Co3Rh (space group Pm-3m, cubic), using the Ir3Rh cell parameters by r2SCAN → lowest optical phonon frequency at Γ (imaginary shown as negative) 120.9 cm⁻¹
NbPtMo2S8 (space group P-6m2, hexagonal) by rVV10 → lowest optical phonon frequency at Γ (imaginary shown as negative) 15.72 cm⁻¹
NbWSiC3 (space group P3m1, trigonal) by PBEsol → lowest optical phonon frequency at Γ (imaginary shown as negative) 81.58 cm⁻¹
Au2ZnSiO4 (space group I-4, tetragonal), using the Ag2ZnSiO4 cell parameters by SevenNet-l3i5 (machine-learned potential) → lowest optical phonon frequency at Γ (imaginary shown as negative) -52.52 cm⁻¹
zinc-blende BN, +2.4% strain applied along the [001] axis by PBEsol+D3 → lowest optical phonon frequency at Γ (imaginary shown as negative) 1059 cm⁻¹
Mg2CaBN3 (space group P63/mmc, hexagonal), biaxial ε_∥ = -1%, (0001) plane by MACE-MPA-0 (machine-learned potential) → lowest optical phonon frequency at Γ (imaginary shown as negative) 62.30 cm⁻¹
SrCaZn (space group P4/nmm) by PBEsol → lowest optical phonon frequency at Γ (imaginary shown as negative) 63.95 cm⁻¹
Fr2Ga2As2O (space group C2/m, monoclinic) by PBEsol → lowest optical phonon frequency at Γ (imaginary shown as negative) 38.58 cm⁻¹
Sc2Ru3Pt (space group R-3m, rhombohedral) by r2SCAN → lowest optical phonon frequency at Γ (imaginary shown as negative) 76.90 cm⁻¹
Ca6S5Se (space group C2/m, monoclinic) by r2SCAN → lowest optical phonon frequency at Γ (imaginary shown as negative) 129.4 cm⁻¹, direction-averaged optical dielectric constant 4.672, orientationally averaged refractive index in the long-wavelength limit 2.162
ScNbS4 (space group P2/c, monoclinic) by HSE06 → lowest optical phonon frequency at Γ (imaginary shown as negative) 53.88 cm⁻¹
Ga3AlPAs3 (space group Pmm2, orthorhombic) by r2SCAN → lowest optical phonon frequency at Γ (imaginary shown as negative) 73.14 cm⁻¹
YAu2Al (space group Fm-3m, cubic) by PET-OMat-S (machine-learned potential) → lowest optical phonon frequency at Γ (imaginary shown as negative) 62.22 cm⁻¹
In5PBi2Sb2 (space group C2/m) by PBEsol → lowest optical phonon frequency at Γ (imaginary shown as negative) 25.41 cm⁻¹
CsScCdBr6 (space group P312) by r2SCAN → lowest optical phonon frequency at Γ (imaginary shown as negative) 34.49 cm⁻¹
Cu2ZnPbS4 (space group I-42m, tetragonal) by SevenNet-0 (machine-learned potential) → lowest optical phonon frequency at Γ (imaginary shown as negative) 56.49 cm⁻¹